Compound & Symmetry & Case & Theory & Remark & Result \\
\hline
HfTi$_3$C$_3$ & Cmcm & - & MACE-MPA-0 (machine-learned potential) & without LO-TO splitting & highest zone-center phonon frequency 647 cm⁻¹ \\
ordered InO$_3$Br$_{0.5}$Cl$_{0.5}$ & R3m & - & BLYP & - & mean electron effective mass 0.75 electron masses \\
ZnPt$_4$Mn & P4/mmm & - & DFT (PBEsol) & not the ground state & lowest optical phonon at the zone centre (negative if imaginary) 54.10 cm⁻¹ \\
Al$_2$MgSe$_4$ & I$\bar{4}$2m & - & HSE06 hybrid DFT & - & energy relative to the I-4 order 18.84 meV/atom \\
CrSrS$_2$ & P4/nmm & constrained to the BaCrS$_2$ lattice & DFT-LDA & - & density of states within about 0.2 eV of the Fermi level 0.294 states/eV per atom; spin polarisation near the Fermi level 4.88 %; largest spin moment on one atom 2.881 μB \\
Sc$_2$Pr$_2$SrO$_7$ & I4/mmm & - & MACE-MPA-0 (machine-learned potential) & - & lowest optical phonon at the zone centre (negative if imaginary) -57.55 cm⁻¹ \\
ordered Cd$_{0.25}$Zn$_{0.75}$Se$_{0.5}$Te$_{0.5}$ & R3m & - & AM05 & doubtful: it includes the strain energy of another functional's geometry & formation energy -0.51 eV per atom \\
TiAlO3 & No. 148 & under biaxial strain of +1.5% in the (0001) plane & HSE06 hybrid DFT & - & largest spin moment on one atom 0.863 μB \\
Pd$_3$MoSi$_5$ & P3m1 & - & r2SCAN meta-GGA & - & density of states within about 0.2 eV of the Fermi level 0.431 states/eV per atom \\
H$_2$Mg$_2$O$_3$ & P$\bar{3}$m1 & - & GW (G0W0@r2SCAN) & - & computed smallest direct gap 6.940 eV \\
AlInO$_3$ & R3c & -3% biaxial (10$\bar{1}$0) strain at constant perpendicular cell length & DFT (PBEsol) & - & computed smallest direct gap 2.619 eV \\
Be2Si2SbAs3 & C2 & - & r2SCAN meta-GGA & - & computed smallest direct gap 1.081 eV \\
Pt$_2$Sn$_3$Se$_{10}$ & P$\bar{3}$m1 & -2% (0001) biaxial strain & r2SCAN+D3(BJ) & - & energy relative to the unstrained cell 9.369 meV/atom; mean in-plane stress, positive in tension -3.183 GPa \\
ordered InAs$_{0.875}$Sb$_{0.125}$ & P$\bar{4}$m2 & - & r2SCAN+SOC & - & volume 29.3 Å³ per atom \\
SnMnSr & P4/nmm & at 2 GPa & AM05 & - & net magnetic moment 0.00 μB per atom \\
W$_7$Nb & P4/mmm & at 8 GPa & DFT (PBEsol) & - & volume 15.5 Å³ per atom \\